Computed values

* InGaZnO4 with an amorphous structure, In atom (bonded to 6 O; 2.72 Å from the defect) at an O vacancy holding one H (charge +1; as H on metal; the missing O was bonded to 3 In and 1 Ga; nearest metals In at 2.2 Å, Ga at 2.3 Å, In at 2.3 Å, In at 2.7 Å and Ga at 3.6 Å): HSE06 on r2SCAN geometries (remark: such values missed their lab check, which had only other elements; a learned potential made the glass) quadrupole coupling C_Q of ¹¹⁵In 234 MHz
* silicon-I, Cu_Si, charge -1: r2SCAN meta-GGA (remark: rough, as its electronic state depends on the k-points) distance from Cu to Si (the nearest Si) 2.27 Å, distance from Cu to Si (the 2nd to 3rd nearest Si) 2.28 Å, distance from Cu to Si (the 4th nearest Si) 2.30 Å
* amorphous SiO2 surface model (OH coverage = 4.1 nm⁻²), band of the antisymmetric C-H stretch of CH3 bonded to Si (4 modes per cell) at the reacting site after the step O-H* + SiMe3(NMe2) → O-SiMe2(NMe2)* + CH4, 1.5 nm² cell: DFT (PBEsol) (remark: not checked against measurements; one small patch, and a learned potential made the glass; the product may have lower forms; rough, from few k-points) infrared intensity (per cell, summed over both in-plane directions) 65 km/mol
* α-alumina, N_O, charge -1, C2 symmetry, local vibrational mode: the only one: r2SCAN meta-GGA (remark: its lab check passed, but had no case like this) harmonic wavenumber 950 cm-1, harmonic wavenumber (¹⁵N in place of ¹⁴N at the defect's N) 927 cm-1
* CH3NC(CH3)(O)NCH3* → Me-amd* + O* on the Ru(10-11) surface, Me-amd: N,N'-dimethylacetamidinate: optB88-vdW//rev-vdW-DF2 (remark: the same calculation in rev-vdW-DF2 missed its lab check) activation barrier from the adsorbed reactant 0.41 eV
* an O vacancy near the interface of amorphous Al2O3 on bixbyite In2O3(001), 0.1 Å into the amorphous Al2O3 from interface 1, at a site bonded to 2 Al + 2 In, Fermi level at the VBM of bixbyite In2O3, against O2 molecules: HSE06 hybrid DFT (remark: one site in one model; a nearby site is lower; a lower state of another sort isn't counted; not converged with the cell's size; a lower structure may be missing; not checked against measurements) formation energy (charge +2) -1.33 eV
* bulk InP (F-43m) in which 1.56% of the phosphorus sites are occupied by oxygen (impurity density 3.1×10²⁰ cm⁻³), periodic array of neutral dopants, at the undoped r2SCAN+rVV10 lattice, no spin-orbit coupling: r2SCAN meta-GGA (remark: not checked against measurements; its carriers are neither clearly free nor bound) calculated mean energy of the impurity band in the gap (above the valence band edge) 1.00 eV, calculated bottom of the impurity band in the gap (above the valence band edge) 0.50 eV, calculated top of the impurity band in the gap (above the valence band edge) 1.12 eV, filling of the impurity band in the gap 50 %, share on O of the impurity band in the gap 6 %, share on O's neighbors of the impurity band in the gap 37 %
* B-doped wurtzite Ga0.75Sc0.25N with B on 12.5% of cation sites, stress-free, one quasi-random Ga30Sc12B6N48 cell, single domain: r2SCAN meta-GGA (remark: not checked against measurements) piezoelectric constant e33 2.02 C/m², piezoelectric constant e31 -0.44 C/m², piezoelectric constant e15 -0.17 C/m², piezoelectric constant e31,f of a clamped film -1.39 C/m²
* the reaction CoH(PF3)3* → Co(PF3)3* + H* on Co/Si-terminated CoSi(100): harmonic transition-state theory on optB88-vdW//rev-vdW-DF2 (remark: the same calculation in rev-vdW-DF2 missed its lab check on barriers) log10 of the forward rate constant in s⁻¹ (200 °C) 10.5, log10 of the forward rate constant in s⁻¹ (300 °C) 11.0, log10 of the forward rate constant in s⁻¹ (400 °C) 11.3, log10 of the backward rate constant in s⁻¹ (300 °C, per site at unit coverages) 11.3
* O-deficient Ca-doped monoclinic Hf0.5Zr0.5O2 (P21/c), 3.12% of cations replaced by Ca, 1.56% of O sites vacant to balance the dopant and 3.12% more vacant and uncompensated, stress-free, one quasi-random Zr16Hf15CaO61 cell: DFT-LDA (remark: not checked against measurements; the gap is narrow, which makes responses unsure) mean static permittivity (at fixed strain) 24.7, mean optical permittivity 6.27, lowest principal static permittivity (at fixed strain) 17.5, middle principal static permittivity (at fixed strain) 21.0, highest principal static permittivity (at fixed strain) 35.4
* amorphous multicomponent oxide with In, Ga and Zn cations in a mole ratio of 1:1:4, O atom (neighbours Ga at 1.89 Å (which has 4 O), Zn at 2.03 Å (4 O), Ga at 2.15 Å (5 O), In at 2.17 Å (5 O)), defect-free, quenched sample 3, 1 eV broadening, energy scale calibrated to ZnO's measured peak: r2SCAN with half a core hole (remark: not checked against measurements; a learned potential made the glass) peak cross-section of the O K-edge absorption (1st of 4 peaks) 1.16 Mb, peak cross-section of the O K-edge absorption (2nd of 4 peaks) 1.04 Mb, peak cross-section of the O K-edge absorption (3rd of 4 peaks) 0.84 Mb, peak cross-section of the O K-edge absorption (4th of 4 peaks) 0.52 Mb
* W in place of one Ni atom 4.4 Å below the Ni-terminated δ-Ni2Si(100) surface, axes b < a < c: r2SCAN+rVV10 on rescaled rev-vdW-DF2 geometries (remark: the same calculation in rev-vdW-DF2 missed its lab check on pure metals; the clean slab may be magnetic) substitution energy (W taken from solid W, Ni returned to ferromagnetic solid Ni) 1.70 eV
* zinc-blende SiGe in F-43m, Sn_Ge, an ordered alloy, charge 0, atom: Ge with 4 Si at 2.39 to 2.40 Å, 4.0 Å from the defect: PBEsol ΔSCF on r2SCAN geometries (remark: such values missed their lab check; metastable, as the same atoms form a lower defect; one k-point can split like atoms by about 0.3 eV) core-level Ge 2p binding-energy shift (relative to the perfect crystal) 0.00 eV
* perovskite SrHfO3 with 1 Hf vacancy and 2 O vacancies in 8 formula units, lowest arrangement found, stress-free, space group P1, pseudocubic axes a ≤ b ≤ c: r2SCAN+rVV10 (remark: this method missed its lab check) soft-mode frequency along a 279 cm-1, soft-mode frequency along b 214 cm-1, soft-mode frequency along c 212 cm-1, soft-mode share of the ionic permittivity along a 0.06, soft-mode share of the ionic permittivity along b 0.09, soft-mode share of the ionic permittivity along c 0.11
* niobium in Im-3m, exchange of a solute Ru atom with a neighboring Nb vacancy, 2.86 Å jump with fractional vector 0.5, 0.5, 0.5: r2SCAN + a wind-force scattering model (remark: this method missed its lab check; its sign is often wrong in transition metals) electron-wind coefficient K, the wind's effective charge times the resistivity (negative if pushed along the electron flow) (current along the jump) 102 μΩ cm
* interstitial Rb solute atom in hydrogen-containing amorphous silicon nitride (SiN:H, 20% H), charge +1, Fermi level at mid-gap, mean over cells' lowest sites: r2SCAN meta-GGA (remark: not checked against measurements; the glass is a bond-switching model; the guest binds to a flaw of the glass in some cells) solution energy (against bulk Rb) -0.90 eV, solution energy (against a free Rb atom) -1.65 eV